First-principles data

HSE06 ΔSCF on r2SCAN+rVV10 geometries gives a surface O atom (bonded to Ga, and to Mo of the adsorbate; 0.2 Å below the adsorbate-free surface's top heavy atom) beside intact adsorbed MoF6 on bare amorphous InGaZnO₄ substrate (coverage 0.86 per nm²) (remark: its lab check passed, but had no case like this; one small patch, and a learned potential made the glass; partly dissociated, with a bond stretched by over 18%; a bond of the surface opens; less sure, as electrons probably drifted into a level that the hole pulls down) an O 1s core-level binding energy (CLBE, from the surface's pre-adsorption vacuum level, aligned to one measured peak) of 538.29 eV and an O 1s core-level shift with respect to the substrate line of 2.24 eV.
r2SCAN+rVV10 gives the reaction GeH3* + H* → GeH2* + H2(g) (elimination from an adsorbed fragment; the group's H leaves with the other site's H, and its Ge atom bonds to that site) at the two atoms of one dimer (Si-GeH3 and Si-H) on otherwise H-covered Si(001)-2×1 (2.36 nm² cell) (remark: the saddle may be that of another motion) a R(H-H) in the transition-state geometry, new bond of 0.75 angstrom, a TS distance between the Ge and Si atoms that become bonded of 3.62 angstrom, a R(Ge-H) in the transition-state geometry, bond broken of 3.18 angstrom, a R(Si-H) in the transition-state geometry, bond broken of 3.02 angstrom and a lower bound on the magnitude of the imaginary frequency at the transition state of 35 cm⁻¹.
rev-vdW-DF2//r2SCAN+rVV10 gives the reaction Ru(PhEt)(Et-chd) → Ru(PhEt)* + Et-chd* (Ru(PhEt)(Et-chd) = (1-ethyl-1,4-cyclohexadiene)(ethylbenzene)ruthenium) at a full inhibitor layer of aniline (bound by aniline → C6H6N* + ½ H2; 1.9 per nm²) on clean ruthenium (0001) surface (1.57 nm² cell) (remark: not checked against measurements; an unconfirmed saddle; the inhibitors move aside, over an unknown barrier) a transition-state energy relative to the separated reactants of 1.42 eV, a ΔE‡ (from the adsorbed state) of 2.36 eV and an inhibitor-induced shift in transition-state energy (inhibited minus uninhibited surface, each at its best site) of 3.08 eV.
r²SCAN gives a Ga atom (bonded to 4 O; 3.04 Å from the defect) at an O vacancy (charge +2; the missing O was bonded to 2 Ga and 2 Zn; nearest metals Ga at 2.2 Å, Ga at 2.4 Å, Zn at 2.5 Å, Zn at 2.7 Å and Ga at 3.0 Å) in amorphous Ga-Zn oxide (Ga:Zn = 5:1) (remark: not checked against measurements; a learned potential made the glass; includes a lasting rearrangement of the glass; without the cell's charged background, about 0.2 eV higher per unit of positive charge; with the core hole its sign may differ) a Ga 1s BE shift (initial state only) vs. mean Ga BE of the defect-free film of 0.65 eV and an initial-state chemical shift of the Ga 1s XPS binding energy from the same atom's defect-free value of 0.45 eV.
optB88-vdW//rev-vdW-DF2 predicts that the surface reaction CH₃CHO* → CH₃CO* + H* on the Ni-terminated δ-Ni₂Si(100) surface (axes b < a < c) (remark: not checked against measurements) has a reaction energy at infinite separation of the adsorbed species of -0.14 eV.
ωB97X-D3(BJ) gives gaseous ZrF2(NMe2) (name: (dimethylamido)difluorozirconium) a q_Hirshfeld(Zr) of 0.71 e, a Hirshfeld charge q(F) per atom of -0.30 e, a Hirshfeld group charge q(NMe₂) of -0.10 e, a spin population (Hirshfeld) of the zirconium atom of 0.96, a per-atom F Hirshfeld spin population of 0.01 and a Hirshfeld α − β electron population of the N(CH₃)₂ fragment of 0.02.
transition-state theory on RPBE//r2SCAN+rVV10 predicts that the ligand transfer F* + BCl3 → Cl* + BFCl2, which hands Cl to a top Al atom (originally bonded to 6 F; already with 2 Cl in place of as many F) on six-coordinate site of α-AlF₃(011̄2) (1.92 nm² cell) (remark: r2SCAN+rVV10 missed its lab check on barriers; a higher saddle may lie on the way; the barrier may be largely the molecule's release from another site; the products lie above the transition state; this method's largest rise lies between other states) has a base-10 logarithm of the forward rate per unoccupied site in s⁻¹, from the gas at 1 Torr, 150 °C of -27.7, a base-10 logarithm of the forward rate per unoccupied site in s⁻¹, from the gas at 1 Torr, 250 °C of -22.1 and a base-10 logarithm of the forward rate per unoccupied site in s⁻¹, from the gas at 1 Torr, 350 °C of -18.3.
rev-vdW-DF2 gives the reaction cyclo[CH(O)CHCHCHCH]* → (Cp)* + O* on Ni(111) an O-C bond length in the transition state (breaking bond) of 1.86 angstrom, a TS imaginary mode frequency with a frozen slab (absolute value) of 420 cm⁻¹, a net Bader charge on the adsorbate in the activated complex of -0.91 e and a ZPE correction to Ea,fwd of -0.06 eV.
PBE0-D3(BJ)/SMD//B3LYP-D4 with no outer waters predicts that the aqueous conversion of [MoO3(C2H4NO2)]⁻ (distorted trigonal bipyramidal, singlet, ligand bound by 1 O on N and 1 carbonyl O, protonated at amide N) to [MoO3(C2H4NO2)(H2O)]⁻ (octahedral, singlet, ligand bound by 1 O on N and 1 carbonyl O, protonated at amide N) (balanced by liquid water; ligand, in any protonation state: acetohydroxamate) (remark: not checked against measurements) has a standard Gibbs energy change (ΔG°, 25 °C) of 19.0 kJ/mol.
RPBE//rev-vdW-DF2 gives BHI adsorbed on Mo(110) (remark: the same calculation in rev-vdW-DF2 missed its lab check; some starts fell apart, so it may be short-lived) a formation energy taking BH₃(g), HI(g) and H₂(g) as reference states of -2.54 eV.
ωB97M-V//ωB97X-D3(BJ) predicts that the gas-phase dissociation SnF(NH2)3⁺ → SnF(NH2)2⁺ + NH2 (remark: not checked against measurements) has a fragmentation energy at 0 K of 1.69 eV.
PBE0-D3(BJ) predicts that the gas-phase reaction SnMe3(OSiMe3) → SnMe3 + OSiMe3 (remark: not checked against measurements) has a BDE_298 of 405.3 kJ/mol and a reaction entropy ΔSr (298 K, 1 bar) of 178 J/(mol K).
r2SCAN+rVV10 predicts that Sb-doped tetragonal (P42/nmc) ZrO₂ with Sb on 6.25% of cation sites and compensating vacancies on 1.56% of O sites (stress-free, one quasi-random Zr30Sb2O63 cell) (remark: the tetragonal cell is distorted, and is tetragonal only on average) has a Z*(Sb), mean of 4.29 e, a Z*(Zr), mean of 5.44 e and a Z*(O), mean of -2.73 e.
ωB97M-V/SMD//B3LYP-D4 gives aqueous Ge–Ge hydrolysis of the germanium model cluster GeH₂F–GeH₃ (3 further explicit waters, in pure water, associative path) (remark: this method missed its lab check) a ΔG of the reactant complex vs. separated reactants (25 °C) of 22.2 kJ/mol, a ΔG for forming the first intermediate, an adduct, from the separate reactants at 25 °C of 88.5 kJ/mol, a relative Gibbs energy of TS2 (Ge-Ge cleavage, 25 °C, separated reactants = 0) of 149.9 kJ/mol, a ΔG(separated reactants → Int2) at 25 °C, with the bond cleaved and a new substituent on the central atom of 139.2 kJ/mol and a free energy of the product complex with respect to the isolated reactants at 25 °C of 12.4 kJ/mol.
PBEsol + Boltzmann transport with a constant relaxation time predicts that La₅RuPb₃ [P6₃/mcm] (r2SCAN structure) (remark: the same calculation in r2SCAN missed its lab check on Hall coefficients for a constant mean free path; the mean Hall coefficient's sign depends on the scattering that is assumed; so anisotropic that a polycrystal's value can lie far from the mean) has an ordinary RH (B ∥ a, B → 0, 295 K) of 2.11 ×10⁻¹⁰ m³/C, a low-field ordinary RH (295 K, H ∥ c) of 5.87 ×10⁻¹⁰ m³/C and a directional mean of the ordinary Hall coefficient for ωcτ ≪ 1 at 295 K (RH < 0 for electrons) of 3.36 ×10⁻¹⁰ m³/C.
r²SCAN predicts that Ge_{Si} in NiSi₂ [Fm3̄m] (remark: the real crystal may never be dilute in its defects) has a point-defect relaxation volume from a 192-site supercell calculation of 3.6 Å³, a separation between the defect atom and its nearest Ni neighbour of 2.39 angstrom and a QTAIM charge of the Ge defect atom of 0.16 e.
r²SCAN predicts that Te_{C} in 4H-SiC (4H polytype, quasi-cubic (k) C site, neutral) has a distance of the tellurium atom from its nominal lattice position of 0.16 angstrom.
r2SCAN+rVV10 predicts that a free-standing (011) film of 12 cation layers cut from polar orthorhombic (Pca21) ZrO2 (polar axis c, 1×2 cell, with 1 × (O²⁻ added on the positive face and O²⁻ taken off on the negative face) per 76 Å² cell) (remark: not checked against measurements; the k-mesh can miss a band edge) has an EA (bulk band edge, positive polar face) of 1.88 eV and an electron affinity χ of the negatively poled surface, referenced to the bulk conduction band minimum of 1.97 eV.
r²SCAN gives an In atom (bonded to 5 O; 2.73 Å from the defect) at interstitial H (charge +1; as a hydroxyl; nearest metals Ga at 2.3 Å, Ga at 2.5 Å, Zn at 2.6 Å, In at 2.7 Å and Zn at 3.2 Å) in amorphous In-Ga-Zn-O (In:Ga:Zn = 2:2:1) (remark: such values missed their lab check, which had only other elements; a learned potential made the glass) a ¹¹⁵In NQCC (C_Q) of -268 MHz and a quadrupole asymmetry parameter η of 0.80.
HSE06 gives single Cu adatom on a freestanding 1T-PtSe₂ monolayer (remark: a hybrid suits the metal reservoir poorly; not checked against measurements) a zero-charge defect formation energy, bulk fcc copper reservoir of 1.58 eV.
scalar-relativistic PBE0 gives an isolated neutral Li–Lu atom pair (lowest electronic state found, relative to the separate atoms) (remark: not checked against measurements) an interatomic potential at 0.125 Å of 9025.9 eV, an interatomic potential at 0.15 Å of 6461.3 eV, an interatomic potential at 0.2 Å of 3582.9 eV, an interatomic potential at 0.25 Å of 2162.4 eV, an interatomic potential at 0.3 Å of 1401.1 eV and an interatomic potential at 0.35 Å of 954.8 eV.
HSE06 gives Hfᵢ in monoclinic HfO₂ (charge +3, spin 1/2, about C1 symmetry, nucleus: O with 3 Hf at 2.00 to 2.08 Å, 3.98 Å from the atom with the most spin) an oxygen-17 hyperfine interaction tensor eigenvalue closest to zero of 1.48 MHz, an oxygen-17 hyperfine interaction tensor eigenvalue with the middle absolute value of 1.89 MHz, a ¹⁷O HFC principal value Aii (greatest in magnitude) of -6.50 MHz and a core-polarisation term of the isotropic ¹⁷O HFCC of 1.67 MHz.
ωB97M-V/SMD//B3LYP-D4 gives H₃O⁺-assisted hydrolytic Si–C bond rupture in aqueous medium (Si(OH)₃-C(SiH₃)₃ cluster for SiC or SiCO) (3 further explicit waters, etchant at 1 mol/L, associative path) (remark: this method missed its lab check; probably too high, as the hydronium must stay beside the bond) an overall free-energy barrier ΔG‡ (25 °C, largest climb from the reactants or any earlier minimum) of 176.6 kJ/mol, a log10 of the per-bond transition state theory rate in s⁻¹ at 25 °C in 1 M etchant of -18.1 and a log10 of the bimolecular Eyring rate constant per bond (L mol⁻¹ s⁻¹, 25 °C, dilute limit) of -18.1.
ωB97M-V//ωB97X-D3(BJ) gives Cl⁻ formation from gas-phase CdCl by electron attachment with loss of atomic Cd (remark: not checked against measurements) a 0 K thermochemical limit for the reaction of -1.59 eV.